Calculations on Co<sub>11</sub>Ti<sub>5</sub> (P4mm) (biaxially strained by -0.8% in the (100) plane) with MEAM (force field) yield an energy relative to the unstrained structure of 0.979 meV atom⁻¹ and an average in-plane stress (tensile positive) of -1.668 GPa.

With PET-OMat-S+D3(BJ) (machine-learned potential), we obtain for ordered WSe<sub>1.5</sub>S<sub>0.5</sub> (Cm) (biaxially strained by +3% in the (100) plane) an energy relative to the unstrained structure of 24.00 meV atom⁻¹ and an average in-plane stress (tensile positive) of 6.391 GPa.

Calculations on β-cristobalite SiO<sub>2</sub> (I-42d) (biaxially strained by +1.5% in the (001) plane) with GGA-PBE yield an energy relative to the unstrained structure of 0.494 meV atom⁻¹ and an average in-plane stress (tensile positive) of 0.623 GPa.

Calculations on Cd<sub>3</sub>Cu<sub>2</sub>P<sub>10</sub> (R3m) (-1% uniaxial strain parallel to [1-100]) with GGA-PBE yield an energy relative to the unstrained structure of 0.736 meV atom⁻¹ and a uniaxial stress σ (positive in tension) of -1.181 GPa.

Calculations on altaite (PbTe) (biaxially strained by -2% in the (001) plane) with DFT-LDA yield an energy relative to the unstrained structure of 12.38 meV atom⁻¹ and an average in-plane stress (tensile positive) of -3.268 GPa.

Calculations on Si3Ge2Sn (P3m1) (+2.25% uniaxial strain along [1-100]) with DFT-LDA yield an energy relative to the unstrained structure of 3.815 meV atom⁻¹ and a uniaxial stress σ (positive in tension) of 2.682 GPa.

With MACE-MPA-0 (machine-learned potential), we obtain for ordered Cd<sub>0.4</sub>Zn<sub>0.6</sub>Se<sub>0.2</sub>Te<sub>0.8</sub> (R3m) (-2.4% [1-100] uniaxial strain, lateral dimensions fixed) an energy relative to the unstrained structure of 4.018 meV atom⁻¹ and a uniaxial stress σ (positive in tension) of -1.736 GPa.

Calculations on B1 PbS (+1.5% uniaxial strain parallel to [001]) with DFT-LDA yield an energy relative to the unstrained structure of 2.683 meV atom⁻¹ and a uniaxial stress σ (positive in tension) of 2.252 GPa.

Calculations on BiPtDy (F-43m) (+1% biaxial strain parallel to (001), zero out-of-plane strain) with PET-OMat-S (machine-learned potential) yield an energy relative to the unstrained structure of 2.980 meV atom⁻¹ and an average in-plane stress (tensile positive) of 1.863 GPa.

With rVV10, we obtain for SnScGeSbSe<sub>5</sub> (P3m1) (biaxially strained by -2% in the (0001) plane) an energy relative to the unstrained structure of 6.174 meV atom⁻¹ and an average in-plane stress (tensile positive) of -1.931 GPa.

Calculations on CuGaSe2 (P63/mmc) (-1.5% biaxial strain in the (0001) plane) with GGA-PBEsol yield an energy relative to the unstrained structure of 3.318 meV atom⁻¹ and an average in-plane stress (tensile positive) of -1.546 GPa.

Calculations on ordered Ga<sub>0.625</sub>Al<sub>0.375</sub>As<sub>0.5</sub>Sb<sub>0.5</sub> (Cm) (+2% [100] uniaxial strain, lateral dimensions fixed) with DFT-LDA yield an energy relative to the unstrained structure of 3.776 meV atom⁻¹ and a uniaxial stress σ (positive in tension) of 2.485 GPa.

Calculations on W<sub>3</sub>TiC<sub>2</sub>N<sub>2</sub> (P3m1) (+1.6% uniaxial strain parallel to [1-100]) with PET-OMAD-S (machine-learned potential) yield an energy relative to the unstrained structure of 3.896 meV atom⁻¹ and a uniaxial stress σ (positive in tension) of 7.660 GPa.

Calculations on Tl<sub>3</sub>SbS<sub>3</sub> (R3m) (+6.75% [0001]/[1-100] shear strain) with SevenNet-0 (machine-learned potential) yield an energy relative to the unstrained structure of 1.004 meV atom⁻¹ and a shear stress of 0.160 GPa.

With SevenNet-l3i5 (machine-learned potential), we obtain for BiLi<sub>2</sub>AsF<sub>12</sub> (P-1) (+1.6% biaxial strain parallel to (001), zero out-of-plane strain) an energy relative to the unstrained structure of 0.948 meV atom⁻¹ and an average in-plane stress (tensile positive) of 0.652 GPa.

With MACE-MPA-0 (machine-learned potential), we obtain for SnSi<sub>2</sub>CGe<sub>2</sub> (Imm2) (biaxially strained by +1.2% in the (100) plane) an energy relative to the unstrained structure of 2.291 meV atom⁻¹ and an average in-plane stress (tensile positive) of 1.554 GPa.

With GGA-PBE, we obtain for ordered Sn<sub>0.4</sub>Si<sub>0.6</sub>C (Cm) (+2.4% uniaxial strain parallel to [010]) an energy relative to the unstrained structure of 6.948 meV atom⁻¹ and a uniaxial stress σ (positive in tension) of 7.377 GPa.

Calculations on Sn<sub>2</sub>Pb<sub>3</sub>S<sub>2</sub>Se<sub>3</sub> (R3m) (biaxially strained by +3% in the (001) plane) with GGA-PBE yield an energy relative to the unstrained structure of 5.844 meV atom⁻¹ and an average in-plane stress (tensile positive) of 1.240 GPa.

Calculations on Sb<sub>2</sub>S<sub>3</sub> (C2/m) (biaxially strained by -3% in the (001) plane) with r²SCAN+D3(BJ) yield an energy relative to the unstrained structure of 9.383 meV atom⁻¹ and an average in-plane stress (tensile positive) of -1.878 GPa.

With MACE-MPA-0 (machine-learned potential), we obtain for Fe<sub>2</sub>O<sub>3</sub> (R-3c) (biaxially strained by +1% in the (10-10) plane) an energy relative to the unstrained structure of 1.778 meV atom⁻¹ and an average in-plane stress (tensile positive) of 2.653 GPa.

Calculations on Ti<sub>2</sub>CN (R-3m) (+3% uniaxial strain parallel to [1-100]) with PET-MAD-S 1.6 (machine-learned potential) yield an energy relative to the unstrained structure of 11.12 meV atom⁻¹ and a uniaxial stress σ (positive in tension) of 12.10 GPa.

With SevenNet-0 (machine-learned potential), we obtain for OsIrLi<sub>2</sub>O<sub>6</sub> (R-3) (biaxially strained by -2% in the (0001) plane) an energy relative to the unstrained structure of 3.979 meV atom⁻¹ and an average in-plane stress (tensile positive) of -3.109 GPa.

With PET-MAD-S 1.6+D3(BJ) (machine-learned potential), we obtain for WTiLi<sub>2</sub>F<sub>12</sub> (R-3m) (biaxially strained by +1.5% in the (0001) plane) an energy relative to the unstrained structure of 1.191 meV atom⁻¹ and an average in-plane stress (tensile positive) of 0.814 GPa.

With GGA-PBEsol, we obtain for ordered CdS<sub>0.8</sub>Se<sub>0.2</sub> (R3m) (biaxially strained by +0.8% in the (10-10) plane) an energy relative to the unstrained structure of 0.638 meV atom⁻¹ and an average in-plane stress (tensile positive) of 0.628 GPa.

With SevenNet-0 (machine-learned potential), we obtain for CaFe2O4 (Cmcm) (-2% uniaxial strain along [001]) an energy relative to the unstrained structure of 2.670 meV atom⁻¹ and a uniaxial stress σ (positive in tension) of -3.885 GPa.

Calculations on ZrTiO4 (Cmmm) (+3% shear strain between [100] and [010]) with GGA-PBE yield an energy relative to the unstrained structure of 1.325 meV atom⁻¹ and a shear stress of 1.201 GPa.

Calculations on Si<sub>3</sub>C (P-4m2) (biaxially strained by +2.4% in the (001) plane) with SevenNet-0 (machine-learned potential) (remark: doubtful: it relaxed to a cell whose proportions differ from the given one's by over 8%) yield an energy relative to the unstrained structure of 6.665 meV atom⁻¹ and an average in-plane stress (tensile positive) of 3.127 GPa.

With Tersoff (force field), we obtain for GeSi<sub>11</sub> (Pmm2) (+3% [010] uniaxial strain, lateral dimensions fixed) an energy relative to the unstrained structure of 9.776 meV atom⁻¹ and a uniaxial stress σ (positive in tension) of 5.073 GPa.

Calculations on cubic TaC (biaxially strained by -1.6% in the (001) plane) with GGA-PBE (remark: doubtful) yield an energy relative to the unstrained structure of 14.33 meV atom⁻¹.

With GGA-PBEsol, we obtain for ordered AgCl<sub>0.6</sub>I<sub>0.4</sub> (Immm) (biaxially strained by +1% in the (001) plane) an energy relative to the unstrained structure of 0.722 meV atom⁻¹ and an average in-plane stress (tensile positive) of 0.529 GPa.

Calculations on FeNi (R-3m) (+2% [11-20] uniaxial strain, lateral dimensions fixed) with GGA-PBEsol (remark: doubtful) yield an energy relative to the unstrained structure of 3.933 meV atom⁻¹.

Calculations on ordered Ga<sub>0.5</sub>Al<sub>0.5</sub>P (R3m) (+3.6% biaxial strain parallel to (0001), zero out-of-plane strain) with GGA-PBEsol yield an energy relative to the unstrained structure of 31.75 meV atom⁻¹ and an average in-plane stress (tensile positive) of 6.537 GPa.